First-principles data

We ran harmonic transition-state theory on optB88-vdW//rev-vdW-DF2 on the reaction CH3CHC(O)CHCCHC* + O* → CH2CHC(O)CHCCHC* + OH* on Ru(0001) (remark: the same calculation in rev-vdW-DF2 missed its lab check on barriers) and found that its base-10 logarithm of the per-site forward rate constant in s⁻¹ at 200 °C and unit coverages is -1.0, its base-10 logarithm of the per-site forward rate constant in s⁻¹ at 300 °C and unit coverages is 1.4, its base-10 logarithm of the per-site forward rate constant in s⁻¹ at 400 °C and unit coverages is 3.2 and its base-10 logarithm of the per-site reverse rate constant in s⁻¹ at 300 °C and unit coverages is 3.7.
When the F-transfer step from adsorbed SiF₂(CH₃)₂ to the Mo(110) surface, SiF₂(CH₃)₂* → SiF(CH₃)₂* + F* is calculated with harmonic transition-state theory on optB88-vdW//rev-vdW-DF2 (remark: the same calculation in rev-vdW-DF2 missed its lab check on barriers), the log10 of the rate constant of the forward reaction in s⁻¹ at 200 °C is 4.3, the log10 of the rate constant of the forward reaction in s⁻¹ at 300 °C is 5.3, the log10 of the rate constant of the forward reaction in s⁻¹ at 400 °C is 6.1, the base-10 logarithm of the per-site reverse rate constant in s⁻¹ at 300 °C and unit coverages is 2.2 and the log10 γ at 300 °C, γ = reaction probability per gas-surface collision is -6.1.